The reaction GeH3(g) + H* → GeH4(g) (abstraction by a radical) at a surface Si atom on H-passivated Si(110) (lateral cell area of 1.25 nm²) was studied in RPBE//r2SCAN+rVV10 (remark: not checked against measurements), where its pre-reaction adsorption energy, negative when bound equals 0.09 eV, its E(separated products) − E(separated reactants) equals -0.28 eV, its reaction energy ΔE, separated reactants → adsorbed products (before desorption) equals -0.16 eV and its E_des of the gaseous product equals -0.12 eV.